## hexagonal WSe2 (P63/mmc, no. 194), 2H polytype, pure shear stress on the (10-10) plane in the [-12-10] direction
r2SCAN+rVV10 results
gap between the layers (at 17.5% shear strain): 3.231 Å
gap between the layers (at 21% shear strain): 3.218 Å
gap between the layers (at 24.5% shear strain): 3.199 Å